Computed values

Q: What does PBEsol on HSE06 geometries give for a carbon–carbon defect pair (C_P–C_P) in indium phosphide (InP) (charge +1, spin 1/2, about Cs symmetry, nucleus: C with 1 C at 1.26 Å and 1 In at 2.35 Å, part of the defect, 4.14 Å from the atom with the most spin) (remark: this charge is never the stable one)?
A: The A_iso(¹³C) is -2.33 MHz, the axial component b of the carbon-13 hyperfine tensor (A∥ = a + 2b) is 0.11 MHz and the net spin within the atom's Voronoi cell is 0.001 electrons.